cubic Rh3SrC (Pm-3m) / r²SCAN / permittivity at 633 nm (ε1): 3.7 / permittivity at 633 nm (ε2): 28
tetragonal Y3LaB24 (P4/mmm) / r²SCAN / mean Bader charge (La): 1.74 e / mean Bader charge (Y): 1.94 e / mean Bader charge (B): -0.31 e